Simulation summary

compound	symmetry	system	theory	remark	result	lab value
NbWSi₄ (100) surface	C2/m	t_film = 12.0 Å	DFT-PBE	doubtful: it includes the strain energy of another functional's geometry	surface energy γ 2.13 J m⁻²	-
RhPd₂ (0001) surface	P3̄m1	t_film = 20.2 Å	DFT-PBE	-	surface energy γ 1.33 J m⁻²	-
willemite-II silicon nitride	-	neutral H in an interstitial position, supercell size: 28 atoms, chemical potential limit: Si-rich	DFT-PBE	doubtful: it includes the strain energy of another functional's geometry	energy of formation 3.29 eV	-
BiSbTe₃	-	S at the Te position (next to 1 Bi and 2 Sb) in a sheet, 1 in every 12 substituted	DFT-PBE	-	length of lattice vector a 4.328 angstrom; lattice parameter b 7.533 angstrom; vertical distance between the top and bottom atoms 7.568 angstrom; average of the 3 shortest interatomic distances from the doping site 2.755 angstrom; ΔA_atom/A_atom -1.431 %	-
inverse perovskite lithium barium fluoride	-	neutral F vacancy, 40-atom simulation cell, with respect to the elemental phases	SevenNet-l3i5 (machine-learned potential)	-	energy of formation 5.14 eV	-
NiZnSe₂	R3̄m	-	MACE-MPA-0 (machine-learned potential)	-	lowest zone-center optical phonon frequency (negative if imaginary) 64.33 1/cm	-
SiGe₅ (100) surface	I4̄m2	4.0 Å layer with hydrogen surface passivation	MACE-MPA-0 (machine-learned potential)	-	E_surf with the bulk solid and H₂ molecules as reference states 0.227 J m⁻²	-
lanthanum orthoantimonate (001) surface	Pbcn	t_film = 7.7 Å	PBE+D3	-	surface energy γ 1.32 J m⁻²	-
w-boron nitride (112̄0) surface	P6₃mc	t_film = 3.8 Å	DFT-r2SCAN	doubtful: it includes the strain energy of another functional's geometry	surface energy γ 2.69 J m⁻²	-
Sn3GeSi2N8	Pm	Bi substituting for Sn (site 3 of 3), 1 in 6	DFT-PBEsol	-	length of lattice vector a 7.952 angstrom; lattice parameter b 3.214 angstrom; c 8.058 angstrom; average of the 4 shortest interatomic distances from the doping site 2.158 angstrom; relative variation of the volume per atom 0.676 %	-
YFe₂Si₂ (100) surface	I4/mmm	t_film = 5.9 Å	DFT-PBE	doubtful	vacuum work function 4.33 eV	-
HfZrGe₂O₈	I4̄	neutral Ge vacancy (site 1 of 2), calculated in a cell of 24 atoms	revPBE	-	net spin magnetization integrated over the cell 4 μB; max. atomic spin moment ms 0.434 μB	-
TiPd2Zn	P4/mmm	(110) surface, 6.8 Å film	DFT-PBEsol	-	density of electronic states g(E) within roughly 0.2 eV on either side of the Fermi level 0.828 states/eV per atom	-
Ta2O5	C2/m	(001) surface, 10.3 Å film	HSE06@PBE	-	calculated electronic band gap 3.89 eV	Ta2O5 (phase not stated): band gap = 4.0 eV (n-type)
spinel mercury indium sulfide	-	-	DFT-PBE	-	theoretical density 5.489 g cm⁻³; mean nearest-neighbour distance 2.611 angstrom; length of lattice vector a 11.06 angstrom; average distance from Hg to its 4 nearest neighbors 2.594 angstrom	density = 5.79 g/cm³ (spinel, directly measured density), a = 10.812 Å (spinel)
CrGeTe₂	Pnnm	-	PET-OMat-S (machine-learned potential)	-	heat of formation 0.00 eV per atom	-